Calculated properties

| Crystal | Symmetry | System | Method | Remark | Result |
|---|---|---|---|---|---|
| ditantalum silicide | I4/mcm, no. 140 | native tantalum interstitial | PBEsol + transition-state theory with r2SCAN vibrations | the same calculation in r2SCAN missed its lab check on diffusion in compounds; its lowest form is Ta on Si's site plus Si interstitial | log10(D$_{defect}$,c / cm² s⁻¹) at 300 °C -14.5 |
| dimer-reconstructed Si(100)-(2×1) surface with each dimer atom capped by one H | - | etch step (*Ge)2(*GeH)SiH + HCl(g) → (*Ge)2SiHCl + *GeH2 (HCl breaking the Si-Ge dimer bond; Ge in place of three of the site's Si neighbours), 1.18 nm² surface cell | transition-state theory on r2SCAN+rVV10 | this method missed its lab check on barriers | log10 r (r in s⁻¹ per free site) from the gas phase at 1 Torr, 25 °C -16.4; log10 r (r in s⁻¹ per free site) from the gas phase at 1 Torr, 250 °C -8.0; log10 r (r in s⁻¹ per free site) from the gas phase at 1 Torr, 600 °C -3.4; log10 of the rate coefficient in s⁻¹ for crossing the activation barrier from the adsorbed state, 25 °C -10.2 |
| a-Al$_{2}$O$_{3}$ (7.2 OH/nm²) | - | MoO2Cl2 adsorbed on a full inhibitor layer of CF3C2H4SH (bound by CF3C2H4SH + OH* → C3H4SF3* + H2O; 2.7 per nm²), 1.11 nm² supercell | r2SCAN+rVV10 | not checked against measurements; one patch of a glass that a learned potential made; the slab has a lower form | molecular adsorption energy, E(surface + molecule) − E(surface) − E(molecule) -1.33 eV |
| InGaZnO$_{4}$ in the amorphous state | - | O atom (neighbours Ga at 1.85 Å (which has 4 O), In at 2.18 Å (6 O), In at 2.26 Å (6 O), In at 2.64 Å (4 O); 2.97 Å from the defect) at an O vacancy (charge +1; the missing O was bonded to 2 In and 1 Ga; nearest metals In at 1.9 Å, In at 2.0 Å, Ga at 2.6 Å, Ga at 2.7 Å and In at 3.5 Å) | LAK on r2SCAN geometries | a learned potential made the glass | local s spin magnetization inside the PAW sphere 0.004 electrons; p-orbital spin population in the atom's PAW sphere 0.038 electrons |
| unmodified HfO$_{2}$($\bar{1}$11) in the monoclinic phase | - | ordered monolayer of the sulfonic acid C12H26O3S (R-SO3H → RSO3* + H*, R = dodecyl, H* on a surface anion) | rev-vdW-DF2 | this kind of calculation missed its lab check | packing density with the lower energy per molecule (2.29 vs. 4.58) 2.29 molecules/nm² |
| electron-induced loss of a singly charged hydrogen cation from gas-phase CHFCl$_{2}$ leaving neutral CFCl$_{2}$ and 2 free electrons | - | - | CCSD(T)//ωB97X-D3(BJ) | - | reaction threshold energy from thermochemistry at 0 K 17.75 eV |
| a-Al$_{2}$O$_{3}$ on a-In$_{3}$GaZn$_{2}$O$_{8}$ | - | model's 2 O atoms bonded to four In in the amorphous In3GaZn2O8 in a stack | PBEsol on HSE06 geometries | atoms' shifts narrowly missed their lab check; one small model of the interface | average initial-state oxygen 1s core-level binding energy shift with respect to the mean line position within the amorphous In$_{3}$GaZn$_{2}$O$_{8}$ 0.05 eV; lower end of the range of initial-state O 1s binding energy shifts from the average line inside the amorphous In$_{3}$GaZn$_{2}$O$_{8}$ -0.02 eV; highest initial-state O 1s binding energy shift with respect to the average inside the a-In$_{3}$GaZn$_{2}$O$_{8}$ 0.12 eV |
| bare (0001) face of ruthenium | - | reaction Ti(NMe2)4 → C8H23N4Ti* + H* (by C-H scission; Ti(NMe2)4 = tetrakis(dimethylamido)titanium) at a full inhibitor layer of acetylacetone (enol) (bound by Hacac → C5H7O2* + ½ H2; 2.5 per nm²), less one molecule per cell,, 1.57 nm² supercell, gas pressure 10 Pa | transition-state theory on optB88-vdW//r2SCAN+rVV10 | not checked against measurements; assumes that the H is carried off; with estimated vibrations | log10 of the site-normalized net reaction rate in s⁻¹ at 150 °C, with competing channels neglected 0.5; log10 of the site-normalized net reaction rate in s⁻¹ at 250 °C, with competing channels neglected -0.9; log10 of the site-normalized net reaction rate in s⁻¹ at 350 °C, with competing channels neglected -1.8 |
| gas-phase reaction RuH2(PF3)4 → Ru(PF3)4 + H2 | - | - | ωB97M(2)//PBE0-D3(BJ) | not checked against measurements | ΔH$_{rxn}$ at 298 K 163.5 kJ/mol |
| amorphous indium-gallium oxide (2:1 In:Ga) | - | O atom (bonded to 1 In and 2 Ga; 2.64 Å from the defect) at an O vacancy holding two H (charge 0; as two H on metals; the missing O was bonded to 3 In and 1 Ga; nearest metals Ga at 1.9 Å, In at 2.2 Å, In at 2.3 Å, In at 2.5 Å and In at 3.4 Å) | r2SCAN meta-GGA | such values missed their lab check; a learned potential made the glass | C_Q(¹⁷O) 6.39 MHz; EFG tensor asymmetry 0.46 |
| single-layer SnS sheet with the SnS-type lattice | - | ε$_{biaxial}$ = +1%, nonpolar geometry using the polar state's lattice vectors | DFT-LDA | not checked against measurements | total energy minus that of the polar form 3.80 meV per 4-atom cell |
| α-quartz SiO$_{2}$(0001) with a geminal silanol density of 9.7 nm⁻² | - | surface O atom (bonded to Si; accepting an H bond from N, accepting an H bond from O; level with the adsorbate-free surface's top heavy atom) beside reacted HNEtMe (turned into C3H10N (with H from the slab, with no bond to the surface)), adsorbate coverage of 0.70 per nm² | PBEsol ΔSCF on r2SCAN+rVV10 geometries | its lab check passed, but had no case like this; other products may be lower | O 1s binding energy (referenced to the vacuum level of the adsorbate-free surface, calibrated to one measured line) 536.19 eV; E$_{B}$(O 1s) − E$_{B}$(substrate O 1s) -1.79 eV |
| a-Al$_{2}$O$_{3}$ on a-InGaZnO$_{4}$ | - | O atom (bonded to 2 Al at 1.70 to 1.75 Å and 1 In at 2.15 Å; 0.5 Å into the amorphous InGaZnO4 from the interface) in a stack | HSE06 ΔSCF | atoms' shifts narrowly missed their lab check; one small model of the interface | O 1s core-electron binding energy shift (ΔCEBE), with the a-InGaZnO$_{4}$ interior average set to zero -0.15 eV |
| bare, unpassivated NiSi(010) (space group No. 62, Pnma setting, b shortest) | - | surface Ni atom (bonded to 4 Si, and to Cl of the adsorbate; 0.2 Å above the adsorbate-free surface's top heavy atom) beside intact adsorbed SiH3Cl, adsorbate coverage of 0.89 per nm² | RPBE ΔSCF on r2SCAN+rVV10 geometries | its lab check passed, but had no case like this; the thin slab distorts; the surface is metastable, as it has a lower form; partly dissociated, with a bond stretched by over 18%; its calibration, in a metal, may not carry over; at best metastable, as a reacted form is lower | Ni 2p3/2 core-level binding energy relative to E$_{F}$ (calibrated against one experimental peak) 852.88 eV |
| gaseous TiEtCl⁻ | - | quartet, rearranged, anion of: chloro(ethyl)titanium | B2GP-PLYP-D3(BJ)//ωB97X-D3(BJ) | the doublet is spin-contaminated, so the true gap may differ much; a ground state's spin is unsure | electronic energy of the S = 1/2 state relative to the S = 3/2 state 0.13 eV |
| Ge-substituted rutile TiO$_{2}$ (6 Ge_Ti per 8-f.u. cell) | - | one special quasirandom structure, stress-free | r2SCAN+rVV10 | not checked against measurements | total energy minus that of 0.25 rutile TiO$_{2}$ and 0.75 rutile GeO$_{2}$ combined 72.4 meV per formula unit |